DFT results

We ran rev-vdW-DF2 on the C₂H₆ adsorbate on Mo(111) and found that its vibrational zero-point energy change accompanying adsorption is 0.01 eV, its net atoms-in-molecules (AIM) charge of the adsorbate is -0.05 e, its work-function difference between the surface with and without the adsorbate, one adsorbate per 1.2 nm² is -0.35 eV and its highest adsorbate normal-mode frequency (harmonic approximation) is 3015 1/cm.